First-principles data

LAK with a full core hole on r²SCAN geometries predicts that an O atom (of a hydroxyl; neighbours In at 2.19 Å (which has 6 O), In at 2.29 Å (6 O), In at 2.33 Å (6 O); H at 0.992 Å; 0.99 Å from the defect) at interstitial H (charge +1; as a hydroxyl; nearest metals In at 2.7 Å, In at 2.8 Å, In at 2.8 Å, In at 3.0 Å and In at 3.0 Å) in a-In-Ga-O (cation ratio In:Ga = 3:1) (1 eV broadening, energies calibrated against the measured ZnO peak) (remark: not checked against measurements; a learned potential made the glass; includes a lasting rearrangement of the glass) has a peak absorption cross section at the oxygen K edge (1st peak out of 2) of 0.63 Mb and an O K-edge absorption cross section at the 2nd of 2 peaks of 1.52 Mb.